DFT (r2SCAN) run on Sr2RhAg [Fm-3m] finished: net moment = 0.00 μB per atom
r2SCAN+rVV10 run on FeLaSi [P4/nmm] finished: energy of formation = -0.48 eV per atom
DFT (r2SCAN) run on double perovskite LiO6Pr2Ru finished: volume = 12.2 Å³ per atom
r2SCAN+rVV10 run on post-aragonite CCaO3 finished: net moment = 0.00 μB per atom